Calculated properties

compound, space group, system, theory, remark, result
Sc4CdAg, Cmmm, -, DFT-PBEsol, -, electronic density of states near the Fermi level (within about 0.4 eV) 1.417 states/eV per atom; ΔH_mix relative to Sc2Cd (I4/mmm) and Sc2Ag (I4/mmm) 11.85 meV per atom
Hg3Zn2Se2Te3, Cm, -, HSEsol, -, calculated band gap 0.35 eV
MnHfF6, Fm-3m, -, PBEsol+DMFT, -, maximum dynamically screened moment of a d shell in the paramagnetic state 4.914 Bohr magnetons; maximum instantaneous local moment of a d shell 4.923 Bohr magnetons
Nb4Mo3Cr, P4/mmm, "(110) surface, 11.2 Å thick layer", DFT-HSE06, -, calculated band gap 0.00 eV
Ag2Bi2O2SSe, P4mm, -, r2SCAN+D3(BJ)-ATM, -, calculated width of the largest electronic gap close to EF 0.809 eV; calculated energy gap between occupied and unoccupied states 0.809 eV
ZrTi3Fe4, P4/mmm, "neutral Fe monovacancy (V(Fe)), 32-atom cell, μi = μi(pure element)", DFT-PBEsol, -, formation energy E_f 1.47 eV
MgAgBi, -, "slab model of the (110) surface, slab thickness of about 12 Å", DFT-PBEsol, -, vacuum work function 4.12 eV
CrHfCN, P3m1, "neutral C monovacancy (V(C)) (site 2 of 3), 48-atom cell, μi = μi(pure element)", PET-OMat-S (machine-learned potential), -, formation energy E_f 1.19 eV
Zr3Pd5, P4/mmm, "neutral Zr-on-Pd antisite defect (Zr(Pd)) (site 2 of 3), 32-atom supercell", DFT-r2SCAN, -, electronic density of states near the Fermi level (within about 0.4 eV) 0.656 states/eV per atom
HfV2P, Cmcm, -, DFT-r2SCAN, -, lattice parameter along the a axis 3.352 Å; cell parameter along the b axis 9.535 Å; lattice parameter c 7.429 Å
TlGeSbBr6, P312, -, LC-ωPBE, -, calculated width of the largest electronic gap close to EF 7.450 eV; calculated energy gap between occupied and unoccupied states 7.450 eV
Ca3VN3, Cmcm, "(001) surface, 12.5 Å thick layer", DFT (LDA), -, calculated direct band gap 0.254 eV
YAu3Ga2, P-1, "neutral Ga vacancy (next to 5 Au), 24-atom cell, from the pure elements", SOGGA, doubtful: it includes the strain energy of another functional's geometry, formation energy E_f 1.54 eV
ZrMn2Pd9, P4/mmm, -, BEEF-vdW, -, electronic density of states near the Fermi level (within about 0.4 eV) 0.694 states/eV per atom; spin polarisation in the vicinity of the Fermi level 2.62 %; largest local magnetic moment (spin contribution) 3.885 Bohr magnetons
ZnHg2Te3, Cmc2_1, -, MACE-MPA-0+D3(BJ) (machine-learned potential), -, heat of formation -0.19 eV/atom
cementite (Fe3C), Pnma, -, DFT-PBEsol, -, electronic density of states near the Fermi level (within about 0.4 eV) 0.986 states/eV per atom; spin polarisation in the vicinity of the Fermi level -0.61 %; largest local magnetic moment (spin contribution) 1.787 Bohr magnetons